First-principles data

Crystal & Case & Functional & Remark & E$_{seg}$ at the most stable site vs. the same site type in bulk RuAl (negative if bound) [eV] \\
\hline
interstitially H-doped Σ5 (310)[001] symmetric tilt GB in CsCl-type RuAl & solute coverage 1.18 atoms/nm² & RPBE & not checked against measurements & -0.45 \\